Simulation summary

At the optB88-vdW//r2SCAN+rVV10 level, the reaction O-H* + GaCl3 → O-GaCl2* + HCl at a full inhibitor layer of (dimethylamino)trimethylsilane (bound by SiMe3(NMe2) + H* → SiC3H9* + C2H7N; 2.5 per nm²), less one molecule per cell, on amorphous HfO2 with 6.7 OH/nm² (A = 1.19 nm² per cell) (remark: not checked against measurements; from a constrained structure, not a true saddle; one patch of a glass that a learned potential made; the true top may be higher) shows a saddle-point energy relative to the isolated reactants of -1.21 eV and a TS energy on the inhibited surface relative to that on the uninhibited surface, each at its best site of -0.13 eV.
According to transition-state theory on optB88-vdW//r2SCAN+rVV10, bis(ethylcyclopentadienyl)ruthenium adsorbed on a full inhibitor layer of ethanethiol (bound by EtSH → C2H5S* + ½ H2; 5.0 per nm²), less one molecule per cell, on clean (100) surface of TiN (supercell area 1.78 nm², p_gas = 10 Pa) (remark: not checked against measurements; with estimated vibrations) has a common logarithm of the fraction of sites occupied by the intact molecule at equilibrium at 250 °C, disregarding reactions of -3.9.
At the r2SCAN+rVV10 level, (cyclopentadienyl)tris(dimethylamido)hafnium adsorbed on α-cristobalite SiO2(101) with 4.9 NH2 per nm² (1.63 nm² cell) (remark: not checked against measurements; the slab has a lower form; the surface is metastable, as it has a lower form) shows an energy of molecular adsorption, with negative values meaning bound of -0.91 eV.